DFT results

Y$_{2}$InAl$_{2}$ [P4/mbm]
functional: DFT (r2SCAN)
average QTAIM atomic volume of Y: 18.0 Å^3
average QTAIM atomic volume of In: 33.3 Å^3
average QTAIM atomic volume of Al: 24.8 Å^3

Au$_{2}$Zn$_{3}$ [P$\bar{3}$m1]
functional: DFT (r2SCAN)
average QTAIM atomic volume of Au: 22.3 Å^3
average QTAIM atomic volume of Zn: 13.8 Å^3

C26H34Cl4NOPPd [P1]
functional: r²SCAN+rVV10
average QTAIM atomic volume of Cl: 31.2 Å^3

Ca$_{2}$TiIr$_{3}$Ge$_{4}$ [P$\bar{4}$m2]
functional: DFT (r2SCAN)
average QTAIM atomic volume of Ca: 13.2 Å^3
average QTAIM atomic volume of Ti: 11.3 Å^3
average QTAIM atomic volume of Ir: 25.0 Å^3
average QTAIM atomic volume of Ge: 17.7 Å^3

Ca3MgSn12 [P4/mmm]
functional: DFT (r2SCAN)
average QTAIM atomic volume of Ca: 14.5 Å^3
average QTAIM atomic volume of Mg: 8.0 Å^3
average QTAIM atomic volume of Sn: 30.8 Å^3

Ba$_{3}$Pt$_{2}$Ga$_{9}$ [Immm]
functional: DFT (r2SCAN)
average QTAIM atomic volume of Ba: 27.1 Å^3
average QTAIM atomic volume of Pt: 25.9 Å^3
average QTAIM atomic volume of Ga: 20.7 Å^3

LaMgIr$_{2}$Ga$_{2}$ [P$\bar{3}$m1]
functional: DFT (r2SCAN)
average QTAIM atomic volume of La: 21.9 Å^3
average QTAIM atomic volume of Mg: 5.4 Å^3
average QTAIM atomic volume of Ir: 27.8 Å^3
average QTAIM atomic volume of Ga: 15.7 Å^3

PrPdAl [P$\bar{6}$2m]
functional: DFT (r2SCAN)
average QTAIM atomic volume of Pr: 20.9 Å^3
average QTAIM atomic volume of Pd: 27.7 Å^3
average QTAIM atomic volume of Al: 16.0 Å^3